Calculated properties

We ran optPBE-vdW on CaPtFeSi2 in I-4m2 and found that its density of states within about 0.2 eV of the Fermi level is 0.434 states/eV per atom.
We ran HSEsol on B2 CoAl in Pm-3m (+3% shear strain between [001] and [110]) and found that its density of states within about 0.2 eV of the Fermi level is 0.194 states/eV per atom, its mean Fermi velocity is 3.750 10⁵ m/s, its energy relative to the unstrained cell is 5.470 meV/atom and its shear stress is 5.387 GPa.
We ran r2SCAN on Ag3In in P63/mmc (on the lattice of Pd3In) and found that its density of states within about 0.2 eV of the Fermi level is 0.259 states/eV per atom.
When Cd2Al in Cmmm is calculated with vdW-DF-C09, the density of states within about 0.2 eV of the Fermi level is 0.322 states/eV per atom.
When ErPtBi in F-43m (-1% biaxial strain in the (001) plane) is calculated with WC (remark: doubtful: the run may have ended in a false, metastable or unconverged electronic or spin state), the density of states within about 0.2 eV of the Fermi level is 6.032 states/eV per atom, the mean Fermi velocity is 0.376 10⁵ m/s, the spin polarisation near the Fermi level is -94.47 % and the largest spin moment on one atom is 2.576 μB.
We ran LDA on MAX-phase Ti2AlN (-1% uniaxial strain along [1-100]) and found that its density of states within about 0.2 eV of the Fermi level is 0.442 states/eV per atom, its energy relative to the unstrained cell is 1.254 meV/atom and its uniaxial stress, positive in tension is -3.143 GPa.
We ran HSE06 on alpha-Ti and found that its density of states within about 0.2 eV of the Fermi level is 0.513 states/eV per atom and its mean Fermi velocity is 4.829 10⁵ m/s.
We ran vdW-DF3-opt2 on Au2Pd in I4/mmm and found that its density of states within about 0.2 eV of the Fermi level is 0.289 states/eV per atom and its mean Fermi velocity is 9.392 10⁵ m/s.
We ran PBEsol on CoPt3 in C2/m and found that its density of states within about 0.2 eV of the Fermi level is 1.137 states/eV per atom, its mean Fermi velocity is 3.404 10⁵ m/s, its spin polarisation near the Fermi level is -29.61 %, its shear modulus (Hill average) is 106.2 GPa, its Young's modulus (Hill average) is 281.4 GPa and its largest spin moment on one atom is 2.019 μB. In the lab, CoPt3 (L1_2 ordered, Pm-3m) shows an ordered moment of 1.64 μB (for Co, bulk, chemically ordered, polarized neutron scattering).
We ran r2SCAN on hexagonal PtSn (-0.75% biaxial strain in the (0001) plane) and found that its density of states within about 0.2 eV of the Fermi level is 0.343 states/eV per atom, its mean Fermi velocity is 10.32 10⁵ m/s, its energy relative to the unstrained cell is 1.983 meV/atom and its mean in-plane stress, positive in tension is -2.131 GPa.
We ran PBEsol on TiV2Si6 in C222 and found that its density of states within about 0.2 eV of the Fermi level is 0.335 states/eV per atom, its shear modulus (Hill average) is 148.0 GPa, its Young's modulus (Hill average) is 346.7 GPa, its Poisson's ratio (Hill average) is 0.171, its longitudinal speed of sound in a polycrystal is 9.046 km/s and its transverse speed of sound in a polycrystal is 5.697 km/s.
When La2Rh3Au in R-3m is calculated with HSE06, the density of states within about 0.2 eV of the Fermi level is 0.561 states/eV per atom.
We ran PBEsol on Ta4Mo3 in R-3m (on the lattice of V4Mo3) and found that its density of states within about 0.2 eV of the Fermi level is 0.462 states/eV per atom.
When Nb3Ag2 in I4/mmm is calculated with r2SCAN, the density of states within about 0.2 eV of the Fermi level is 0.642 states/eV per atom, the Drude plasma energy (mean over directions) is 4.643 eV, the Drude plasma energy (in the basal plane) is 4.800 eV, the Drude plasma energy (along c) is 4.313 eV, the resistivity times mean free path, ρλ (mean over directions) is 11.21 10⁻¹⁶ Ω m² and the resistivity times mean free path, ρλ (in the basal plane) is 10.34 10⁻¹⁶ Ω m².
We ran HSE06 on HfLi in P4/nmm and found that its density of states within about 0.2 eV of the Fermi level is 0.514 states/eV per atom.
We ran r2SCAN on Sn6SiC in P3m1 and found that its density of states within about 0.2 eV of the Fermi level is 0.237 states/eV per atom.